Simulation summary

compound  symmetry  theory  cohesive energy [eV atom⁻¹]  measured
Os  P63/mmc  RPBE  7.60  cohesive energy 188 kcal/mol (atomization enthalpy at 298 K)
hexagonal titanium  P6_3/mmc  rev-vdW-DF2  5.38  Ti (α (hcp), P63/mmc): cohesive energy 4.85 eV per atom